Computed values

r²SCAN predicts that LaYFe$_2$Si$_4$ in Amm2, orthorhombic has a cell volume per atom of 17.6 Å^3/atom.